Computed values

compound; space group; case; functional; remark; result
amorphous Ga-Zn mixed oxide with a molar Ga-to-Zn ratio of 1:5; -; "Zn atom (bonded to 4 O; 2.45 Å from the defect) at interstitial H (charge +1; as a hydroxyl; nearest metals Zn at 2.4 Å, Zn at 2.5 Å, Zn at 2.6 Å, Zn at 2.8 Å and Zn at 2.8 Å)"; r2SCAN; "not checked against measurements; a learned potential made the glass; without the cell's charged background, about 0.2 eV higher per unit of positive charge; with the core hole its sign may differ"; "Zn 1s binding energy shift without final-state effects, relative to the Zn average in the defect-free film -0.03 eV; ΔEB(Zn 1s, initial state) with respect to the same site in the defect-free cell 0.08 eV"
amorphous In-Ga-Zn oxide (In:Ga:Zn = 4:1:1); -; "Zn atom (bonded to 4 O; to 5 O without the defect; 2.51 Å from the defect) at an O vacancy (charge +2; the missing O was bonded to 3 In and 2 Zn; nearest metals In at 2.3 Å, Zn at 2.5 Å, In at 2.5 Å, Zn at 2.5 Å and In at 2.6 Å)"; LAK on r2SCAN geometries; "such values missed their lab check; a learned potential made the glass; includes a lasting rearrangement of the glass"; C_Q (e²qQ/h) of ⁶⁷Zn 19.5 MHz
monoclinic WO3; P21/c, No. 14; substitutional Sr impurity at the W site; HSE06; the host's gap is unsure; "(−4/−2) level relative to the valence band maximum 2.02 eV; (−4/−2) level's depth below the conduction band minimum 1.14 eV"
beta-Si3N4; -; interstitial Ta, net magnetization 3 μB (q = +2), 2 μB (q = +1); r2SCAN; "from an extrapolated curve; such barriers missed their lab check, and real ones can be far lower"; electron capture barrier Eb (classical, CCD, initial charge state q = +2) 1.73 eV
ordered Hf0.5Zr0.5O2; Cmmm, No. 65; interstitial Au, using elemental reference phases for the atomic chemical potentials; r2SCAN with HSE06 band edges; "a lower state may be missing; not checked against measurements"; "E_form (EF at midgap) 4.71 eV; lowest-formation-energy charge state at midgap 1 e"
clean Mo(110); -; "band of the umbrella of CH3 bonded to N (mixed with the antisymmetric deformation of CH3 bonded to Mo and Si; 2 modes per cell) at the reacting site after the step SiMe3(NMe2) → SiMe3* + NMe2*, lateral cell size 1.1 nm²"; PBEsol; "not checked against measurements; the product may have lower forms"; out-of-plane IR intensity per cell 1.2 km/mol
glassy In2O3; -; "O atom (bonded to 4 In; 3.07 Å from the defect) at interstitial H (charge -1; as a hydroxyl; nearest metals In at 2.5 Å, In at 2.7 Å, In at 2.8 Å, In at 2.9 Å and In at 2.9 Å)"; r2SCAN; "such values missed their lab check; a learned potential made the glass; it may ionize in a larger cell; metals trap two of the electrons, and in HSE06 such forms are almost never as stable as charge +1; includes a lasting rearrangement of the glass"; "¹⁷O NMR quadrupolar coupling parameter C_Q 4.60 MHz; asymmetry parameter η of the electric field gradient tensor 0.67"
amorphous HfO2 on amorphous In3GaZn2O8; -; "In atom (bonded to 5 O at 2.11 to 2.28 Å and 1 N at 2.36 Å; bonded to the added N; 2.7 Å into the amorphous In3GaZn2O8 from the interface) at N on O's site with added H (charge 0; 2.4 Å into the amorphous In3GaZn2O8 from the interface) in a stack"; r2SCAN ΔSCF on HSE06 geometries; "atoms' shifts narrowly missed their lab check; one small model of the interface"; indium 3d binding energy minus its average over the interior of the amorphous In3GaZn2O8 lacking the defect -0.09 eV